With r2SCAN, we obtain for the (100) surface of BiMn7O12 (space group Im-3) (ending in BiMn3O4 over 2 O) a work function of 3.0 eV. With r2SCAN, we obtain for the (110) surface of Th2Tl (space group I4/mcm) (ending in half a plane of Th over 2 Tl) a work function of 3.7 eV. Calculations on a Ca3YTi4O12(001) slab (space group Pm) (outermost layer 2 O, subsurface Y) with r2SCAN yield a work function of 3.0 eV. With r2SCAN, we obtain for the (001) surface of Y2Ru2Si2C (space group C2/m) (ending in Si over Ru) a work function of 4.7 eV. Calculations on the (0001) surface plane of niggliite (PtSn) (outermost layer Pt, subsurface Sn) with r2SCAN yield a work function of 4.8 eV. Calculations on a Heusler Ni2ZrGa(111) slab (space group Fm-3m) (outermost layer a half-occupied layer of Ga, subsurface Ni) with r2SCAN yield a work function of 4.8 eV. With r2SCAN, we obtain for the (11-1) surface of NiSi3P2 (space group P1) (ending in 2 P over SiP) a work function of 5.5 eV. With r2SCAN, we obtain for a LaRh3(0001) slab (space group R-3m) (outermost layer a half-occupied layer of Rh, subsurface La) a work function of 2.6 eV. Calculations on a ScPd2In4(101) slab (space group P4/mmm) (outermost layer In, subsurface In and 2 Pd) with r2SCAN yield a work function of 4.2 eV. With r2SCAN, we obtain for a Cu3MgFe2O8(11-20) slab (space group R-3m) (outermost layer a half-occupied layer of Cu2O4, subsurface CuMgFe2O4) a work function of 5.9 eV. With r2SCAN, we obtain for the (10-10) surface of alpha-Zr (space group P63/mmc) (ending in Zr over Zr) a work function of 3.8 eV. In the lab, Zr (P63/mmc) shows a work function of 4 eV (polycrystal, preferred literature value). Calculations on a LaFeGe3(001) slab (space group I4mm) (outermost layer 2 Ge, subsurface Fe) with r2SCAN yield a work function of 4.2 eV. With r2SCAN, we obtain for a rhombohedral nickel subsulfide(01-12) slab (outermost layer Ni, subsurface 2 S) a work function of 5.3 eV. With r2SCAN, we obtain for a NbPSe(010) slab (space group Immm) (outermost layer P, subsurface Nb2Se2) a work function of 5.2 eV. Calculations on a Zr3Te(101) slab (space group I-4) (outermost layer Zr, subsurface Zr and Zr) with r2SCAN yield a work function of 3.3 eV. Calculations on a V12CoAl3(001) slab (space group Pmmm) (outermost layer a half-occupied layer of V, subsurface V2Al) with r2SCAN yield a work function of 3.9 eV. With r2SCAN, we obtain for a tetragonal Mn3Ge(101) slab (space group I4/mmm) (outermost layer Mn, subsurface Mn and Ge) a work function of 4.1 eV. Calculations on the (100) surface of MnFe4Si3 (space group Amm2) (ending in half a plane of Fe over Mn2FeSi3) with r2SCAN yield a work function of 3.9 eV. With r2SCAN, we obtain for a LuAgPb(11-21) slab (space group P-62m) (outermost layer a half-occupied layer of AgPb, subsurface 2 Pb) a work function of 4.2 eV. With r2SCAN, we obtain for a BaAuSn3(001) slab (space group I4mm) (outermost layer a half-occupied layer of Ba, subsurface Au) a work function of 1.7 eV. With r2SCAN, we obtain for a D022 tantalum trialuminide(101) slab (space group I4/mmm) (outermost layer Al, subsurface Al and Ta) a work function of 3.8 eV. Measurements on TaAl3 (phase not stated) find a work function of 3 eV (1500 K, approximate). Calculations on a fluorite-type PtSn2(110) slab (outermost layer PtSn2, subsurface PtSn2) with r2SCAN yield a work function of 4.5 eV. Calculations on a FePd3(101) slab (space group I4/mmm) (outermost layer Pd, subsurface Fe) with r2SCAN yield a work function of 4.2 eV. With r2SCAN, we obtain for a molybdenum borosilicide(110) slab (space group I4/mcm) (outermost layer a half-occupied layer of Mo, subsurface B) a work function of 4.3 eV. Calculations on a LaNi(110) slab (space group Cmcm) (outermost layer La, subsurface Ni) with r2SCAN yield a work function of 2.1 eV. With r2SCAN, we obtain for a Ba2Sr3InAl5(10-10) slab (space group P-6m2) (outermost layer 2 Ba, subsurface 2 Al) a work function of 2.2 eV. Calculations on the (110) surface of Y4Mg2C (space group Cmmm) (ending in Mg over Y) with r2SCAN yield a work function of 3.2 eV. Calculations on an ordered Ta0.5Nb0.5Mn(100) slab (space group P4/mmm) (outermost layer 2 Mn, subsurface TaNb) with r2SCAN yield a work function of 3.8 eV. Calculations on the (110) surface of La2Rh3Sn5 (space group Ibam) (ending in La over Rh) with r2SCAN yield a work function of 3.4 eV. With r2SCAN, we obtain for the (001) surface of Ba2CoAuN (space group P4/mmm) (ending in half a plane of CoAu over Ba2N) a work function of 3.4 eV. Calculations on the (10-10) surface of BaPd3Sn2 (space group P6mm) (ending in half a plane of BaPd over Sn) with r2SCAN yield a work function of 3.0 eV. With r2SCAN, we obtain for a DyNi2P2(101) slab (space group I4/mmm) (outermost layer P, subsurface Ni) a work function of 5.0 eV.